Calculated properties

Calculations on CuGaY [C2/m] with r2SCAN yield a density of states within about 0.2 eV of the Fermi energy of 0.457 states/eV per atom, a Voigt–Reuss–Hill shear modulus of 51.09 GPa, an E_VRH of 128.2 GPa, a polycrystalline Poisson's ratio ν (Hill average) of 0.255, a polycrystalline P-wave velocity of 4.877 km/s and a polycrystalline transverse sound velocity of 2.797 km/s.
Calculations on Cu3Au-type Cu3Pd (-3% axial strain in the [111] direction) with r2SCAN yield a density of states within about 0.2 eV of the Fermi energy of 0.322 states/eV per atom, a mean Fermi speed of 7.656 10⁵ m/s, a strain energy Es of 7.390 meV per atom and a uniaxial stress (tension positive) of -6.669 GPa.
With PBEsol, we obtain for Au2Se5Sr2Ti [C2/m] a density of states within about 0.2 eV of the Fermi energy of 0.222 states/eV per atom.
Calculations on AgCu7 [P-6m2] with PBEsol+D3(BJ) yield a density of states within about 0.2 eV of the Fermi energy of 0.348 states/eV per atom.
With r²SCAN+D3(BJ), we obtain for As2B2NSb [Imm2] a density of states within about 0.2 eV of the Fermi energy of 0.218 states/eV per atom.
With MS0, we obtain for NiAs-type PtSn [P63/mmc] a density of states within about 0.2 eV of the Fermi energy of 0.336 states/eV per atom and a mean Fermi speed of 10.47 10⁵ m/s.
Calculations on ordered HgGa1.5Al0.5In [Immm] with LDA yield a density of states within about 0.2 eV of the Fermi energy of 0.351 states/eV per atom.
Calculations on AlTaNi2 [P4/mmm] with HSE06 yield a density of states within about 0.2 eV of the Fermi energy of 0.482 states/eV per atom, a mean Fermi speed of 5.936 10⁵ m/s, a Voigt–Reuss–Hill shear modulus of 76.14 GPa, an E_VRH of 202.4 GPa, a C11 of 246.3 GPa and a C12 of 187.9 GPa.